Simulation summary

amorphous InGaZnO4 (cooled at 270 K/ps), O atom (bonded to 1 In, 1 Ga and 2 Zn; 2.49 Å from the defect) at interstitial H (charge +1; as a hydroxyl; nearest metals Ga at 2.4 Å, Zn at 2.4 Å, Zn at 2.6 Å, Zn at 2.9 Å and Zn at 3.2 Å) / r²SCAN (remark: not checked against measurements; a learned potential made the glass; without the cell's charged background, about 0.2 eV higher per unit of positive charge; with the core hole its sign may differ) / initial-state O 1s binding-energy shift (relative to its element's mean in the defect-free film): 0.08 eV / initial-state O 1s binding-energy shift (relative to the same atom without the defect): 0.03 eV